Calculations on an O atom (bonded to 1 In and 3 Zn; 3.44 Å from the defect) at an O vacancy (charge 0; the missing O was bonded to 2 Ga and 1 Zn; nearest metals Ga at 1.3 Å, Zn at 1.9 Å, Ga at 2.5 Å, Ga at 3.1 Å and Zn at 3.4 Å) in amorphous InGaZnO4 with LAK on r2SCAN geometries (remark: such values missed their lab check; a learned potential made the glass) yield a C_Q (e²qQ/h) of ¹⁷O of -2.67 MHz.
With DFT-r2SCAN, we obtain for an O atom (bonded to 2 Ga and 1 Zn; 3.16 Å from the defect) at an O vacancy (charge 0; the missing O was bonded to 2 In and 1 Ga; nearest metals In at 1.6 Å, Ga at 1.9 Å, In at 2.0 Å, Ga at 3.2 Å and Ga at 3.2 Å) in non-crystalline In–Ga–Zn oxide with [In]:[Ga]:[Zn] = 1:3:2 (remark: such values missed their lab check; a learned potential made the glass) a C_Q (e²qQ/h) of ¹⁷O of 5.76 MHz and an EFG asymmetry parameter η of 0.70.